Calculated properties

BeCdSn2SbAs3 [Cm]
functional: HSE06
energy of mixing from BeCdSn2As4 and BeCdSn2Sb4 in the I-42m structure: 13.88 meV/atom

Sn2CdBeSb2As2 [No. 42]
functional: AM05
remark: doubtful: it includes the strain energy of another functional's geometry
energy of mixing from BeCdSn2As4 and BeCdSn2Sb4 in the I-42m structure: 21.94 meV/atom